First-principles data

r2SCAN meta-GGA predicts that the Ti-Cu-Ga compound Ti2CuGa in P4/mmm, No. 123 has a field gradient Vzz (Ti) of -2.21 ×10²¹ V/m², a field gradient's asymmetry (Ti) of 0.52, a quadrupole coupling size (Ti) of 13.2 MHz, a highest NQR line (Ti) of 2.75 MHz, a field gradient Vzz (Cu) of -4.09 ×10²¹ V/m² and a field gradient's asymmetry (Cu) of 0.00.

r2SCAN meta-GGA gives Ti6Be23 in Fm-3m a field gradient Vzz (Ti) of 3.67 ×10²¹ V/m², a field gradient's asymmetry (Ti) of 0.00, a quadrupole coupling size (Ti) of 21.9 MHz and a highest NQR line (Ti) of 4.70 MHz.

r2SCAN meta-GGA predicts that the La-Ni-Pt compound LaNi4Pt in Cmmm, No. 65 has a field gradient Vzz (La) of 6.91 ×10²¹ V/m², a field gradient's asymmetry (La) of 0.65, a quadrupole coupling size (La) of 34.4 MHz and a highest NQR line (La) of 7.05 MHz.

r2SCAN meta-GGA gives CaAg2Au4Sn in R-3m a field gradient Vzz (Sn) of -4.21 ×10²¹ V/m² and a field gradient's asymmetry (Sn) of 0.00.

r2SCAN+rVV10 predicts that SrPtH2Cl8 in P-1, No. 2 has a field gradient Vzz (Sr) of -6.39 ×10²¹ V/m², a field gradient's asymmetry (Sr) of 0.38, a quadrupole coupling size (Sr) of 47.1 MHz, a highest NQR line (Sr) of 7.76 MHz, a field gradient Vzz (H) of 1.34 ×10²¹ V/m² and a field gradient's asymmetry (H) of 0.08.

r2SCAN meta-GGA predicts that hexagonal Laves phase HfFe2 has a field gradient Vzz (Hf) of -0.26 ×10²¹ V/m², a field gradient's asymmetry (Hf) of 0.00, a quadrupole coupling size (Hf) of 20.9 MHz and a highest NQR line (Hf) of 4.48 MHz.

r2SCAN meta-GGA gives the Ba-La-Mg compound BaLaMg17 in R3m, No. 160 a field gradient Vzz (Ba) of -1.28 ×10²¹ V/m², a field gradient's asymmetry (Ba) of 0.00, a quadrupole coupling size (Ba) of 7.31 MHz, a highest NQR line (Ba) of 3.65 MHz, a field gradient Vzz (La) of -0.58 ×10²¹ V/m² and a field gradient's asymmetry (La) of 0.00.

r2SCAN meta-GGA gives the La-Pd-Zn compound La3Pd4Zn4 in Immm, No. 71 a field gradient Vzz (Zn) of -2.18 ×10²¹ V/m², a field gradient's asymmetry (Zn) of 0.35, a quadrupole coupling size (Zn) of 6.44 MHz and a highest NQR line (Zn) of 1.89 MHz.

r2SCAN meta-GGA gives CaAg2RhF8 in P2/m a field gradient Vzz (Rh) of -6.50 ×10²¹ V/m² and a field gradient's asymmetry (Rh) of 0.19.

r2SCAN meta-GGA predicts that Mg2Ni3Ir in R-3m has a field gradient Vzz (Mg) of 0.79 ×10²¹ V/m², a field gradient's asymmetry (Mg) of 0.00, a quadrupole coupling size (Mg) of 3.81 MHz, a highest NQR line (Mg) of 1.14 MHz, a field gradient Vzz (Ni) of 1.52 ×10²¹ V/m² and a field gradient's asymmetry (Ni) of 0.84.

r2SCAN meta-GGA gives the Rh-Zn-Al compound RhZn2Al in I4/mmm, No. 139 a field gradient Vzz (Rh) of -5.64 ×10²¹ V/m², a field gradient's asymmetry (Rh) of 0.00, a field gradient Vzz (Zn) of -2.90 ×10²¹ V/m², a field gradient's asymmetry (Zn) of 0.00, a quadrupole coupling size (Zn) of 8.56 MHz and a highest NQR line (Zn) of 2.57 MHz.

r2SCAN meta-GGA predicts that the Zr-Rh-In compound ZrRhIn2 in Cmcm, No. 63 has a field gradient Vzz (In) of -10.4 ×10²¹ V/m², a field gradient's asymmetry (In) of 0.07, a quadrupole coupling size (In) of 195 MHz and a highest NQR line (In) of 32.5 MHz.